Relaxed structures from a DFT study of these cases:
- a Si dangling bond (backed by three Si, a centre of the Pb family) with N in place of the Si near the interface of SiO2 on Si0.75Ge0.25(110) strained to Si
- a Si dangling bond (backed by three Si, a centre of the Pb family) near the interface of SiO2 on Si0.75Ge0.25(110) strained to Si

They can include metastable forms and reference structures, such as a clean host or a free molecule. Learned potentials proposed many of the starting structures, and made any amorphous part.

A periodic cell (Ge24H5NO73Si127, charge -2), relaxed in r2SCAN:
230
Lattice="10.8886 0 0 0 11.5491 0 -0.1192 0.8476 31.2664" pbc="T T T"
Si 1.497 4.104 0.546
Si 1.482 0.328 0.616
Si 7.919 2.163 0.645
Si 7.955 6.085 0.628
Si 1.451 7.905 0.641
Si 2.851 6.043 0.685
Si 2.715 9.887 0.704
Si 2.886 2.209 0.772
Si 6.67 4.14 0.837
Si 6.697 8.042 0.834
Si 8.062 9.941 0.798
Si 6.615 0.218 0.853
Si -0.01 0.306 2.5
Si 9.481 2.206 2.459
Si 0.004 4.127 2.45
Si 9.479 6.031 2.461
Ge 0.002 7.956 2.562
Si 9.522 9.929 2.617
Si 4.013 6.056 2.716
Si 3.972 9.91 2.695
Si 5.333 0.252 2.782
Si 4.031 2.187 2.782
Ge 5.389 4.13 2.81
Ge 5.384 8.002 2.788
Si 1.221 0.276 4.539
Si 8.145 2.199 4.467
Si 1.267 4.165 4.487
Si 8.187 6.05 4.495
Si 6.768 0.294 4.619
Ge 2.598 2.205 4.638
Si 2.652 6.053 4.607
Si 1.28 7.949 4.61
Ge 2.629 9.907 4.638
Ge 8.17 9.908 4.604
Si 6.84 4.135 4.661
Si 6.807 7.951 4.671
Si 10.835 0.251 6.508
Ge 9.447 2.175 6.483
Ge 10.853 4.156 6.495
Si 4.061 6.048 6.513
Si 9.477 6.093 6.471
Si 5.443 0.263 6.564
Ge 4.057 2.214 6.585
Si 5.455 4.15 6.559
Si 5.418 7.976 6.573
Si 10.846 7.985 6.554
Si 4.064 9.904 6.568
Si 9.494 9.896 6.586
Ge 8.109 6.067 8.436
Ge 1.323 0.273 8.474
Si 6.769 0.271 8.499
Si 2.688 2.223 8.526
Si 8.107 2.195 8.472
Si 1.316 4.109 8.482
Si 6.753 4.109 8.503
Ge 2.699 6.053 8.485
Si 1.318 8.001 8.487
Si 6.731 8.011 8.529
Si 2.719 9.881 8.507
Si 8.13 9.904 8.508
Si 9.474 2.192 10.395
Si -0.027 4.093 10.414
Si 4.054 6.089 10.447
Ge 9.521 6.068 10.422
Si 0.001 8.024 10.449
Si 9.492 9.905 10.433
Si 10.84 11.822 10.449
Si 3.986 2.208 10.461
Ge 5.399 4.127 10.473
Si 5.403 7.993 10.477
Si 4.015 9.871 10.478
Ge 5.388 11.825 10.457
Si 8.119 2.199 12.322
Si 2.676 2.196 12.401
Si 1.306 4.106 12.354
Si 6.758 4.093 12.437
Ge 2.668 6.067 12.382
Ge 8.099 6.066 12.406
Si 1.295 8.026 12.428
Si 6.707 8.002 12.436
Si 2.698 9.909 12.437
Ge 8.133 9.901 12.406
Si 1.333 11.814 12.369
Si 6.754 11.847 12.423
Ge 9.537 2.221 14.227
Si -0.01 4.179 14.293
Si 9.502 6.074 14.33
Si 5.397 11.87 14.345
Si 3.971 2.178 14.357
Si 5.408 4.037 14.362
Ge 4.107 6.049 14.362
Si -0.038 7.988 14.386
Si 5.403 8.04 14.407
Si 4.032 9.949 14.411
Si 9.456 9.868 14.401
Ge 0 11.769 14.356
Si 1.488 4.029 16.089
Ge 8.205 2.189 16.223
Ge 8.034 6.029 16.224
Si 6.707 4.046 16.318
Si 2.738 5.978 16.3
Si 8.029 9.935 16.289
Si 1.386 11.945 16.298
Si 6.71 11.869 16.297
Si 2.868 2.194 16.403
Ge 1.39 7.982 16.354
Si 6.679 8.017 16.398
Si 2.719 9.997 16.402
Si 0.213 4.185 17.996
Si 9.563 5.947 18.023
Si 9.666 2.341 18.13
Si 4.088 5.796 18.234
Si 10.706 7.983 18.189
Si 9.444 9.972 18.151
Si -0.026 11.834 18.212
Si 5.513 0.607 18.346
Si 5.244 7.933 18.345
Si 5.5 3.758 18.378
Si 4.044 10.168 18.405
N 5.096 2.176 18.633
O 8.626 2.791 19.339
O 1.042 4.327 19.446
O 8.762 5.546 19.42
O 6.562 11.605 19.506
O 6.469 4.303 19.628
O 3.133 5.944 19.586
O 8.678 10.044 19.628
O 0.823 11.598 19.622
O 6.108 7.696 19.774
O 3.11 10.307 19.79
Si 8.039 4.184 19.928
Si 1.901 5.315 20.397
Si 0.275 7.911 20.476
Si 7.532 10.802 20.469
Si 1.733 10.655 20.566
O 1.018 6.543 20.979
O 1.043 9.253 21.003
H 9.844 7.919 21.141
Si 6.146 8.181 21.298
O 6.754 9.677 21.35
O 8.388 4.099 21.492
O 8.164 11.854 21.54
O 2.451 4.48 21.67
O 4.665 8.235 21.983
O 1.88 11.441 21.981
O 6.992 7.189 22.299
O 4.943 3.97 22.547
O 3.097 2.077 22.59
Si 3.347 3.672 22.704
Si 8.761 4.604 22.947
Si 7.724 0.83 22.994
O 6.626 2.008 22.969
O 9.211 6.166 23.042
Si 2.074 0.97 23.157
O 9.991 3.743 23.526
Si 8.105 7.268 23.484
Si 6.093 3.41 23.553
Si 4.473 8.339 23.581
O 0.712 1.686 23.677
O 8.432 8.862 23.671
O 9.031 1.293 23.808
O 7.372 4.378 23.785
O 7.032 11.175 23.799
O 3.233 9.287 23.956
H 0.403 9.616 24.122
Si 10.217 2.298 24.21
O 2.943 4.046 24.247
O 4.135 6.868 24.196
O 5.832 8.926 24.259
Si 7.24 9.715 24.406
O 2.674 11.758 24.466
O 0.822 9.87 24.948
O 5.357 3.259 25.008
O 7.804 6.843 25.046
Si 2.4 10.239 24.963
Si 3.913 3.791 25.524
Si 3.615 6.688 25.722
O 10.135 2.52 25.824
O 2.013 6.936 25.826
O 7.599 9.926 25.973
O 10.274 7.127 26.109
O 9.036 4.867 26.339
O 4.025 5.225 26.283
Si 8.794 6.467 26.273
O 3.28 2.684 26.504
O 2.878 10.026 26.502
H 6.64 12.249 26.482
O 4.365 7.83 26.577
Si 0.801 7.05 26.886
Si 9.456 3.438 26.967
Si 6.766 10.885 26.993
O 5.319 10.243 27.216
Si 4.067 9.256 27.28
O 8.126 2.787 27.64
O 8.127 7.04 27.63
O 1.374 1.325 27.776
Si 2.653 2.296 27.927
O 0.879 5.782 27.874
O 1.006 8.319 27.856
O 10.466 3.61 28.225
O 7.483 10.902 28.444
O 9.87 12.043 28.545
O 2.176 3.649 28.688
O 9.684 9.443 28.705
O 3.733 1.496 28.835
Si 0.796 4.489 28.809
O 3.831 8.867 28.84
O 7.382 4.954 28.926
Si 0.546 12.136 28.948
Si 7.448 3.355 28.997
Si 7.42 6.554 28.989
Si 0.364 9.192 29.033
O 5.92 2.852 29.075
O 5.908 7.141 29.078
O 1.119 10.627 29.103
Si 8.937 10.828 29.091
Si 4.753 7.985 29.846
Si 4.789 2.075 29.914
O 8.298 2.911 30.316
O 8.308 6.992 30.286
O 0.67 1.342 30.378
O 0.561 4.886 30.36
O 0.491 8.521 30.497
O 3.777 6.976 30.658
O 8.861 10.919 30.697
O 5.504 0.916 30.781
O 5.503 9.008 30.846
H 3.539 10.753 30.829
O 3.979 3.065 30.903
H 5.583 5.028 30.981

A periodic cell (Ge24H5NO73Si127), relaxed in r2SCAN:
230
Lattice="10.8886 0 0 0 11.5491 0 -0.1192 0.8476 31.2664" pbc="T T T"
Si 1.506 4.102 0.525
Si 1.504 0.329 0.623
Si 7.954 2.168 0.617
Si 7.989 6.084 0.612
Si 2.866 6.044 0.67
Si 1.469 7.908 0.664
Si 2.738 9.887 0.706
Si 2.908 2.213 0.765
Si 6.704 4.142 0.826
Si 6.732 8.037 0.845
Si 8.087 9.941 0.812
Si 6.65 0.224 0.851
Si 9.514 2.205 2.449
Si 0.026 0.308 2.515
Si 0.039 4.123 2.455
Si 9.514 6.026 2.457
Ge 0.034 7.953 2.586
Si 9.561 9.928 2.623
Si 4.042 6.046 2.705
Si 4.011 9.907 2.692
Si 5.365 0.256 2.78
Si 4.058 2.188 2.785
Ge 5.424 4.125 2.802
Ge 5.414 7.992 2.795
Si 8.185 2.193 4.465
Si 1.307 4.158 4.494
Si 8.225 6.041 4.493
Si 1.264 0.27 4.551
Si 6.805 0.291 4.616
Si 2.692 6.044 4.606
Si 1.324 7.942 4.62
Ge 2.671 9.901 4.639
Ge 8.206 9.904 4.605
Ge 2.639 2.2 4.655
Si 6.878 4.128 4.654
Si 6.846 7.943 4.673
Si -0.007 0.241 6.522
Ge 9.495 2.166 6.482
Ge 0.011 4.146 6.507
Si 4.107 6.038 6.511
Si 9.525 6.083 6.468
Si 5.484 0.254 6.563
Ge 4.101 2.204 6.605
Si 5.497 4.14 6.555
Si 0.002 7.975 6.561
Si 5.462 7.966 6.578
Si 4.109 9.894 6.568
Si 9.539 9.886 6.584
Ge 8.157 6.054 8.43
Ge 1.378 0.259 8.49
Si 6.821 0.259 8.491
Si 8.157 2.183 8.472
Si 1.368 4.1 8.5
Si 6.805 4.095 8.489
Ge 2.752 6.045 8.488
Si 1.369 7.989 8.491
Si 6.782 7.998 8.532
Si 2.774 9.864 8.513
Si 8.177 9.892 8.505
Si 2.735 2.213 8.556
Si 9.521 2.178 10.402
Si 0.023 4.075 10.435
Si 4.116 6.081 10.448
Ge 9.58 6.051 10.407
Si 0.051 8.009 10.449
Si 9.548 9.891 10.423
Ge 5.443 11.805 10.45
Si 4.049 2.192 10.496
Ge 5.453 4.116 10.455
Si 5.484 7.976 10.5
Si 4.077 9.847 10.484
Si -0.001 11.811 10.46
Si 8.176 2.18 12.337
Si 2.715 2.175 12.437
Si 1.361 4.088 12.382
Si 6.822 4.085 12.402
Ge 8.197 6.025 12.408
Ge 2.71 6.055 12.37
Si 1.334 8.007 12.435
Si 2.741 9.883 12.43
Ge 8.22 9.9 12.41
Si 1.387 11.794 12.383
Si 6.816 11.82 12.402
Si 6.806 7.977 12.465
Ge 9.591 2.205 14.259
Si 5.455 4.056 14.302
Si 9.594 6.012 14.344
Si 5.449 11.814 14.312
Si 4.092 2.159 14.357
Si 0.119 4.101 14.376
Ge 4.11 6.049 14.365
Si -0.012 7.964 14.388
Si 5.447 8.013 14.4
Si 4.053 9.901 14.407
Si 9.552 9.886 14.407
Ge 0.127 11.808 14.419
Si 6.761 4.045 16.226
Ge 8.08 6.028 16.185
Si 8.079 9.909 16.244
Si 6.778 11.848 16.239
Ge 8.255 2.181 16.258
Si 1.582 4.016 16.29
Si 2.72 6.029 16.309
Ge 1.251 7.946 16.439
Si 6.714 8.001 16.384
Si 2.697 9.875 16.388
Si 1.504 11.89 16.44
Si 3.115 2.149 16.516
N 4.445 2.149 17.795
Si 5.306 0.548 18.066
Si 5.318 3.73 18.071
Si 0.182 4.172 18.127
Si 9.43 5.868 18.092
Si 9.687 2.282 18.199
Si 4.046 5.839 18.218
Si 9.347 10.017 18.176
Si 5.285 7.916 18.343
Si 10.539 7.957 18.331
Si 4.004 10.07 18.343
Si 0.004 11.791 18.277
O 8.362 5.33 19.245
O 8.658 2.628 19.445
O 6.253 3.668 19.438
O 8.316 10.342 19.43
O 6.196 12.009 19.463
O 1.002 4.316 19.565
O 3.127 5.887 19.586
O 3.159 10.357 19.744
O 0.833 11.585 19.686
O 6.063 7.691 19.792
Si 7.802 3.939 19.874
Si 7.2 11.067 20.344
Si 1.901 5.321 20.468
Si 0.293 7.946 20.57
Si 1.808 10.668 20.6
O 1.031 6.565 21.016
O 1.167 9.242 20.993
O 6.446 9.87 21.145
H 9.902 8.033 21.303
Si 6.045 8.303 21.284
O 7.885 12.031 21.442
O 8.004 4.105 21.453
O 2.457 4.518 21.737
O 4.589 8.269 22.01
O 2.001 11.467 21.98
O 6.982 7.366 22.236
O 3.103 2.118 22.644
O 4.918 4.029 22.63
Si 3.33 3.71 22.796
Si 8.618 4.597 22.855
O 9.104 6.152 22.889
Si 7.621 0.864 22.988
O 6.531 2.035 23.115
Si 2.07 0.998 23.179
O 9.878 3.701 23.303
Si 8.1 7.319 23.423
O 0.673 1.717 23.58
Si 4.445 8.367 23.623
O 8.444 8.905 23.642
O 9.003 1.256 23.702
Si 6.042 3.461 23.663
O 6.989 11.154 23.741
O 7.338 4.412 23.847
O 3.228 9.33 24.026
Si 10.158 2.307 24.091
O 4.107 6.891 24.227
O 2.897 4.082 24.321
O 5.841 8.916 24.251
Si 7.241 9.726 24.403
O 2.619 11.81 24.515
O 0.77 10.052 24.845
H 0.366 9.182 24.878
O 7.855 6.88 24.989
Si 2.361 10.286 25.007
O 5.318 3.346 25.113
Si 3.86 3.846 25.612
O 10.078 2.581 25.697
Si 3.592 6.742 25.762
O 1.991 7.018 25.847
O 7.604 9.959 25.96
O 10.288 7.195 26.123
O 9.072 4.918 26.309
Si 8.806 6.511 26.25
O 3.955 5.283 26.359
H 6.693 0.743 26.481
O 2.835 10.052 26.545
O 3.243 2.71 26.558
O 4.363 7.886 26.589
Si 9.456 3.465 26.905
Si 0.799 7.057 26.936
Si 6.772 10.921 26.984
O 5.3 10.318 27.157
Si 4.066 9.314 27.293
O 8.129 2.823 27.592
O 8.11 7.063 27.598
O 1.37 1.31 27.811
O 0.888 5.76 27.868
O 1.005 8.306 27.926
Si 2.641 2.286 27.98
O 10.485 3.59 28.157
O 7.47 10.892 28.443
O 9.858 12.041 28.55
O 9.672 9.436 28.716
O 2.163 3.629 28.756
Si 0.781 4.468 28.813
O 3.739 1.49 28.867
O 7.38 4.969 28.9
O 3.872 8.929 28.857
Si 7.46 3.369 28.966
Si 7.424 6.569 28.97
Si 0.528 12.132 28.978
O 5.939 2.844 29.061
O 5.92 7.166 29.072
Si 0.343 9.191 29.084
Si 8.924 10.825 29.093
O 1.099 10.624 29.153
Si 4.775 8.013 29.85
Si 4.818 2.073 29.92
O 8.319 2.928 30.283
O 8.324 6.994 30.265
O 0.647 1.341 30.407
O 0.525 4.878 30.361
O 3.787 7.002 30.645
O 0.456 8.528 30.552
O 8.862 10.919 30.7
O 5.54 0.913 30.784
H 3.565 10.749 30.834
O 4.025 3.065 30.924
O 5.531 9.013 30.868
H 5.606 5.04 30.978

A periodic cell (Ge24H5NO73Si127, charge +1, net moment 1 μB), relaxed in r2SCAN:
230
Lattice="10.8886 0 0 0 11.5491 0 -0.1192 0.8476 31.2664" pbc="T T T"
Si 1.499 4.101 0.511
Si 1.498 0.328 0.607
Si 7.948 2.165 0.605
Si 7.983 6.083 0.601
Si 2.862 6.04 0.659
Si 1.463 7.907 0.652
Si 2.733 9.885 0.694
Si 6.641 0.224 0.844
Si 2.904 2.212 0.752
Si 6.697 4.141 0.815
Si 6.724 8.038 0.835
Si 8.082 9.941 0.801
Si 9.508 2.206 2.438
Si 0.035 4.121 2.443
Si 9.508 6.028 2.447
Si 0.023 0.305 2.505
Ge 0.03 7.951 2.577
Si 9.555 9.93 2.613
Si 4.036 6.048 2.696
Si 4.001 9.909 2.682
Si 5.358 0.254 2.775
Si 4.049 2.191 2.775
Ge 5.421 4.122 2.793
Ge 5.41 7.99 2.789
Si 1.258 0.273 4.54
Si 8.182 2.191 4.452
Si 1.3 4.162 4.481
Si 8.222 6.039 4.481
Si 6.798 0.293 4.609
Ge 2.635 2.197 4.649
Si 6.871 4.13 4.646
Si 2.69 6.042 4.598
Si 1.317 7.945 4.61
Ge 2.669 9.897 4.634
Ge 8.203 9.902 4.596
Si 6.84 7.946 4.667
Si -0.009 0.235 6.515
Ge 9.489 2.169 6.471
Ge 0.009 4.141 6.498
Si 5.494 4.138 6.548
Si 4.099 6.042 6.504
Si 9.519 6.087 6.457
Si 5.483 0.251 6.559
Ge 4.095 2.207 6.597
Si 0.001 7.972 6.556
Si 5.46 7.963 6.574
Si 4.102 9.898 6.564
Si 9.532 9.888 6.577
Ge 8.16 6.048 8.423
Ge 1.37 0.264 8.485
Si 6.816 0.262 8.487
Si 8.159 2.178 8.468
Si 1.362 4.104 8.493
Si 6.802 4.098 8.481
Ge 2.75 6.042 8.483
Si 1.361 7.993 8.489
Si 6.778 8.001 8.529
Si 2.771 9.861 8.511
Si 8.178 9.887 8.503
Si 2.734 2.208 8.553
Si 9.518 2.179 10.398
Si 0.024 4.069 10.433
Si 4.111 6.083 10.444
Ge 9.576 6.053 10.403
Si 9.543 9.893 10.425
Ge 5.444 11.799 10.45
Si 4.046 2.194 10.493
Ge 5.455 4.11 10.452
Si 0.051 8.004 10.451
Si 5.484 7.972 10.499
Si 4.069 9.851 10.483
Si 0 11.806 10.461
Si 8.178 2.174 12.337
Si 2.718 2.17 12.437
Si 1.36 4.089 12.38
Si 6.82 4.086 12.399
Ge 2.713 6.049 12.369
Ge 8.198 6.02 12.405
Si 1.332 8.007 12.438
Si 2.741 9.879 12.434
Ge 8.22 9.895 12.414
Si 1.382 11.797 12.386
Si 6.811 11.822 12.404
Si 6.802 7.978 12.464
Ge 9.587 2.206 14.26
Si 5.456 4.051 14.304
Si 9.591 6.011 14.341
Si 5.449 11.806 14.317
Si 4.091 2.157 14.356
Si 0.121 4.096 14.375
Ge 4.107 6.048 14.368
Si -0.009 7.958 14.391
Si 5.449 8.007 14.403
Si 4.05 9.897 14.411
Si 9.55 9.887 14.411
Ge 0.128 11.804 14.426
Si 6.763 4.044 16.226
Ge 8.082 6.024 16.184
Si 8.081 9.905 16.247
Si 6.778 11.846 16.241
Ge 8.257 2.175 16.261
Si 1.578 4.013 16.289
Si 2.718 6.023 16.31
Ge 1.245 7.943 16.447
Si 6.714 7.998 16.387
Si 2.696 9.867 16.391
Si 1.504 11.885 16.444
Si 3.115 2.144 16.518
N 4.445 2.147 17.789
Si 5.304 0.544 18.071
Si 5.317 3.726 18.075
Si 0.181 4.169 18.132
Si 9.428 5.865 18.095
Si 9.687 2.279 18.206
Si 4.045 5.838 18.221
Si 9.345 10.013 18.182
Si 5.285 7.912 18.348
Si 10.536 7.951 18.34
Si 4.003 10.066 18.347
Si 0.005 11.785 18.284
O 8.352 5.322 19.234
O 8.652 2.623 19.442
O 6.249 3.661 19.439
O 8.309 10.34 19.426
O 6.194 12.008 19.461
O 1.007 4.313 19.562
O 3.125 5.886 19.583
O 3.161 10.356 19.743
O 0.838 11.58 19.685
O 6.062 7.687 19.792
Si 7.799 3.934 19.878
Si 7.197 11.065 20.349
Si 1.903 5.316 20.473
Si 0.295 7.942 20.581
Si 1.812 10.666 20.606
O 1.03 6.559 21.017
O 1.173 9.238 20.991
O 6.439 9.867 21.14
H 9.903 8.034 21.31
Si 6.041 8.299 21.287
O 7.884 12.03 21.44
O 8.01 4.106 21.451
O 2.462 4.511 21.735
O 4.584 8.264 22.007
O 2.004 11.466 21.98
O 6.982 7.362 22.232
O 3.109 2.114 22.643
O 4.922 4.028 22.63
Si 3.335 3.706 22.798
Si 8.621 4.597 22.858
O 9.105 6.153 22.887
Si 7.623 0.863 22.989
O 6.535 2.035 23.113
Si 2.074 0.998 23.181
O 9.881 3.7 23.301
Si 8.098 7.317 23.423
O 0.678 1.719 23.577
Si 4.439 8.364 23.622
O 8.441 8.903 23.641
O 9.009 1.252 23.695
Si 6.045 3.46 23.665
O 6.989 11.152 23.738
O 7.341 4.411 23.847
O 3.22 9.324 24.023
Si 10.161 2.304 24.088
O 4.106 6.887 24.226
O 5.837 8.916 24.244
O 2.899 4.079 24.321
Si 7.237 9.724 24.401
O 2.621 11.807 24.516
O 0.763 10.054 24.839
H 0.355 9.187 24.873
O 7.85 6.877 24.987
Si 2.354 10.283 25.003
O 5.321 3.344 25.115
Si 3.862 3.844 25.612
O 10.078 2.577 25.694
Si 3.591 6.739 25.76
O 1.99 7.016 25.845
O 7.595 9.956 25.96
O 10.285 7.192 26.118
Si 8.804 6.508 26.244
O 9.07 4.916 26.306
O 3.955 5.281 26.36
H 6.686 0.744 26.478
O 2.824 10.046 26.543
O 3.244 2.709 26.559
O 4.361 7.885 26.588
Si 9.453 3.461 26.898
Si 0.796 7.053 26.93
Si 6.762 10.921 26.98
O 5.29 10.32 27.159
Si 4.058 9.312 27.287
O 8.124 2.822 27.585
O 8.109 7.059 27.594
O 1.366 1.305 27.805
O 0.884 5.755 27.863
O 0.998 8.3 27.924
Si 2.636 2.282 27.975
O 10.478 3.584 28.154
O 7.459 10.892 28.442
O 9.851 12.038 28.541
O 9.662 9.432 28.717
O 2.155 3.621 28.76
Si 0.774 4.464 28.804
O 3.73 1.485 28.869
O 7.376 4.967 28.908
O 3.863 8.928 28.854
Si 7.456 3.367 28.957
Si 7.421 6.567 28.962
Si 0.52 12.128 28.967
O 5.937 2.84 29.059
O 5.917 7.166 29.071
Si 0.334 9.187 29.077
Si 8.915 10.824 29.084
O 1.09 10.62 29.155
Si 4.768 8.012 29.839
Si 4.813 2.069 29.913
O 8.315 2.924 30.278
O 8.319 6.997 30.261
O 0.637 1.338 30.4
O 0.516 4.875 30.355
O 0.448 8.524 30.549
O 3.784 6.999 30.641
O 8.856 10.925 30.694
O 5.53 0.909 30.782
H 3.566 10.75 30.828
O 4.027 3.064 30.923
O 5.519 9.01 30.867
H 5.595 5.038 30.973

A periodic cell (Ge24H5NO73Si127, charge -1, net moment 1 μB), relaxed in r2SCAN:
230
Lattice="10.8886 0 0 0 11.5491 0 -0.1192 0.8476 31.2664" pbc="T T T"
Si 1.498 4.104 0.53
Si 1.502 0.33 0.63
Si 7.95 2.168 0.629
Si 7.987 6.083 0.615
Si 2.861 6.043 0.682
Si 1.468 7.91 0.66
Si 2.739 9.889 0.71
Si 2.903 2.218 0.775
Si 6.701 4.142 0.833
Si 8.084 9.942 0.819
Si 6.645 0.225 0.858
Si 6.729 8.037 0.85
Si 0.023 0.308 2.516
Si 9.511 2.205 2.454
Si 0.033 4.123 2.455
Si 9.511 6.029 2.459
Ge 0.03 7.956 2.581
Si 9.557 9.931 2.626
Si 4.04 6.049 2.713
Si 4.008 9.911 2.694
Si 5.361 0.259 2.786
Si 4.054 2.191 2.79
Ge 5.421 4.127 2.81
Ge 5.411 7.996 2.799
Si 1.26 0.275 4.55
Si 8.187 2.194 4.471
Si 1.302 4.165 4.496
Si 8.224 6.045 4.5
Si 6.804 0.295 4.62
Si 2.69 6.048 4.614
Si 1.319 7.942 4.62
Ge 2.667 9.903 4.641
Ge 8.204 9.905 4.612
Ge 2.634 2.205 4.66
Si 6.88 4.129 4.66
Si 6.843 7.943 4.679
Si -0.006 0.242 6.524
Ge 9.499 2.171 6.49
Ge 0.012 4.153 6.513
Si 4.107 6.04 6.512
Si 9.523 6.088 6.471
Si 5.484 0.254 6.569
Ge 4.103 2.208 6.61
Si 5.499 4.144 6.561
Si 0.003 7.976 6.561
Si 5.46 7.967 6.581
Si 4.108 9.895 6.572
Si 9.54 9.888 6.592
Ge 8.158 6.057 8.436
Ge 1.377 0.261 8.492
Si 6.823 0.261 8.497
Si 8.16 2.186 8.481
Si 1.367 4.1 8.504
Si 6.807 4.098 8.493
Ge 2.751 6.047 8.492
Si 1.368 7.996 8.49
Si 6.782 8.005 8.534
Si 2.776 9.868 8.514
Si 8.181 9.895 8.512
Si 2.737 2.215 8.563
Si 9.527 2.178 10.406
Si 0.027 4.073 10.439
Ge 9.588 6.054 10.415
Si 9.555 9.893 10.426
Si 4.051 2.193 10.501
Ge 5.453 4.116 10.457
Si 4.12 6.085 10.454
Si 0.056 8.011 10.454
Si 5.483 7.98 10.501
Si 4.079 9.853 10.48
Si 0.005 11.813 10.461
Ge 5.445 11.808 10.452
Si 8.183 2.177 12.343
Si 2.716 2.173 12.442
Si 1.363 4.089 12.385
Si 6.826 4.083 12.403
Ge 8.196 6.027 12.41
Ge 2.714 6.054 12.374
Si 1.336 8.004 12.436
Si 2.745 9.878 12.43
Ge 8.22 9.899 12.415
Si 1.391 11.792 12.385
Si 6.817 11.823 12.406
Si 6.803 7.977 12.464
Ge 9.599 2.199 14.266
Si 5.458 4.051 14.303
Si 9.598 6.013 14.338
Si 5.449 11.807 14.316
Si 4.093 2.155 14.365
Si 0.12 4.102 14.375
Ge 4.113 6.044 14.366
Si -0.01 7.966 14.381
Si 5.446 8.011 14.4
Si 4.051 9.897 14.41
Si 9.551 9.886 14.412
Ge 0.137 11.799 14.427
Si 6.766 4.042 16.224
Ge 8.084 6.024 16.184
Si 8.077 9.904 16.245
Si 6.769 11.837 16.247
Ge 8.252 2.172 16.261
Si 1.582 4.008 16.286
Si 2.721 6.021 16.311
Ge 1.258 7.945 16.434
Si 6.714 7.995 16.386
Si 2.703 9.873 16.39
Si 1.515 11.889 16.45
Si 3.114 2.148 16.526
N 4.447 2.146 17.807
Si 5.302 0.54 18.075
Si 5.324 3.726 18.064
Si 0.184 4.165 18.122
Si 9.437 5.864 18.088
Si 9.688 2.278 18.197
Si 4.053 5.834 18.215
Si 9.353 10.011 18.169
Si 5.284 7.911 18.339
Si 10.547 7.952 18.324
Si 0.008 11.788 18.273
Si 3.997 10.062 18.351
O 8.374 5.328 19.252
O 6.259 3.666 19.436
O 8.329 10.331 19.436
O 8.669 2.625 19.455
O 6.203 12 19.471
O 1.001 4.313 19.567
O 3.145 5.871 19.595
O 0.819 11.576 19.698
O 6.072 7.685 19.789
O 3.142 10.327 19.762
Si 7.808 3.936 19.869
Si 7.211 11.057 20.34
Si 1.906 5.316 20.462
Si 0.287 7.933 20.56
Si 1.791 10.654 20.604
O 1.044 6.564 21.015
O 1.129 9.243 21.031
O 6.459 9.863 21.152
H 9.895 7.996 21.297
Si 6.056 8.296 21.277
O 7.899 12.016 21.445
O 7.998 4.104 21.453
O 2.453 4.512 21.74
O 4.603 8.261 22.011
O 1.973 11.449 21.997
O 6.993 7.361 22.235
O 3.099 2.109 22.635
O 4.92 4.014 22.625
Si 3.33 3.703 22.79
Si 8.616 4.589 22.852
O 9.11 6.141 22.898
Si 7.628 0.851 22.987
O 6.541 2.024 23.114
Si 2.069 0.994 23.181
O 9.873 3.686 23.3
Si 8.106 7.312 23.424
O 0.674 1.707 23.598
Si 4.46 8.36 23.621
O 8.459 8.9 23.64
O 9.012 1.235 23.708
Si 6.045 3.45 23.659
O 6.995 11.143 23.743
O 7.337 4.404 23.846
O 3.251 9.338 24.017
Si 10.155 2.301 24.099
O 4.112 6.887 24.225
H 0.399 9.58 24.179
O 2.903 4.069 24.318
O 5.855 8.905 24.257
Si 7.253 9.716 24.406
O 2.623 11.8 24.512
O 7.841 6.877 24.985
O 0.812 9.886 24.988
Si 2.384 10.274 25.017
O 5.321 3.329 25.108
Si 3.866 3.836 25.609
O 10.068 2.579 25.702
Si 3.586 6.731 25.757
O 1.987 6.985 25.829
O 7.622 9.954 25.96
O 10.267 7.165 26.122
O 9.031 4.903 26.303
O 3.97 5.274 26.349
Si 8.788 6.5 26.251
H 6.688 0.727 26.479
O 3.247 2.702 26.554
O 4.344 7.881 26.588
O 2.859 10.079 26.554
Si 9.444 3.464 26.911
Si 0.789 7.072 26.909
Si 6.784 10.908 26.988
O 5.322 10.286 27.166
Si 4.069 9.307 27.302
O 8.128 2.808 27.605
O 8.087 7.059 27.594
O 1.364 1.322 27.807
O 0.883 5.786 27.869
O 1.011 8.324 27.893
Si 2.637 2.294 27.979
O 10.482 3.61 28.15
O 7.48 10.892 28.444
O 9.861 12.042 28.556
O 2.161 3.647 28.736
O 9.681 9.437 28.717
Si 0.78 4.491 28.805
O 3.732 1.496 28.868
O 7.38 4.963 28.898
O 3.867 8.923 28.862
Si 7.455 3.364 28.975
Si 7.412 6.564 28.972
Si 0.533 12.136 28.979
O 5.931 2.846 29.062
O 5.905 7.154 29.071
Si 0.357 9.193 29.067
O 1.108 10.629 29.139
Si 8.933 10.823 29.101
Si 4.81 2.078 29.926
Si 4.769 8.006 29.858
O 8.313 2.924 30.291
O 8.313 6.995 30.262
O 0.658 1.345 30.405
O 0.528 4.884 30.356
O 0.482 8.523 30.529
O 3.78 6.998 30.651
O 8.862 10.917 30.705
O 5.534 0.919 30.786
H 3.558 10.753 30.83
O 4.012 3.072 30.921
O 5.533 9.009 30.865
H 5.608 5.037 30.981
